rhombohedral GeSiCSn in R3m, (11-20) facet, 3.8-Å-thick slab
functional: PET-MAD-S 1.6 (machine-learned potential)
γ_surf: 0.97 J m⁻²

monoclinic Ti3CN2 in P21/m, (100) facet, 5.2-Å-thick slab
functional: LDA
remark: doubtful: it includes the strain energy of another functional's geometry
γ_surf: 3.48 J m⁻²

trigonal CdZn2Te3 in P3m1, (11-20) facet, 6.5-Å-thick slab
functional: LDA
γ_surf: 0.39 J m⁻²

Fe2Co3Al in P4/mmm, (110) surface, 8.1 Å film
functional: EAM (force field)
γ_surf: 1.69 J m⁻²

monoclinic ordered PbS0.75Te0.25 in C2/m, (100) facet, 7.1-Å-thick slab
functional: MACE-MPA-0 (machine-learned potential)
γ_surf: 0.46 J m⁻²

Al3PAsSb in Cm, (010) surface, 8.2 Å film
functional: GGA-PBEsol
γ_surf: 0.74 J m⁻²

cubic Mg2ZnPd in Fm-3m, (110) facet, 11.4-Å-thick slab
functional: r²SCAN
remark: doubtful: it includes the strain energy of another functional's geometry
γ_surf: 1.02 J m⁻²

TaNbCN in R3m, (11-20) surface, 9.4 Å film
functional: GGA-PBEsol
γ_surf: 2.95 J m⁻²

L12 Ni3Mn in Pm-3m, (111) surface, 4.0 Å film
functional: GGA-PBEsol
γ_surf: 2.38 J m⁻²

WMoSi4 in C2/m, (100) surface, 12.2 Å film
functional: MACE-MPA-0 (machine-learned potential)
γ_surf: 2.24 J m⁻²

orthorhombic LiBC5 in Amm2, (010) facet, 11.5-Å-thick slab
functional: PET-MAD-S 1.6 (machine-learned potential)
γ_surf: 3.59 J m⁻²

rock-salt InN in Fm-3m, (001) facet, 9.3-Å-thick slab
functional: GGA-PBE
remark: doubtful: it includes the strain energy of another functional's geometry
γ_surf: 0.77 J m⁻²